DFT results

WVTa₂N₄ (P3m1, No. 156), (0001) plane strained biaxially by -1.2%
functional: r2SCAN+rVV10
electronic density of states near the Fermi level (within about 0.2 eV): 0.233 states/eV per atom

FeMoSrP₂ (I-4m2, No. 119)
functional: LDA
remark: doubtful: it relaxed to a cell whose proportions differ from the given one's by over 8%
electronic density of states near the Fermi level (within about 0.2 eV): 0.802 states/eV per atom
spin polarization around the Fermi energy: -25.84 %
maximum atom-resolved spin moment: 1.403 μ_B

Al₄NiRhRu₂ (P4mm, No. 99)
functional: r2SCAN
electronic density of states near the Fermi level (within about 0.2 eV): 0.424 states/eV per atom
G_VRH: 116.8 GPa
Hill-averaged Young's modulus: 294.6 GPa
elastic stiffness constant C11: 335.9 GPa
elastic stiffness constant C12: 138.7 GPa
elastic stiffness constant C13: 134.1 GPa

MoMnRuZn (F-43m), on the lattice of MoMnFeZn
functional: rVV10
electronic density of states near the Fermi level (within about 0.2 eV): 0.841 states/eV per atom
mean Fermi velocity ⟨v_F⟩: 2.536 10⁵ m/s
spin polarization around the Fermi energy: -60.08 %
maximum atom-resolved spin moment: 0.727 μ_B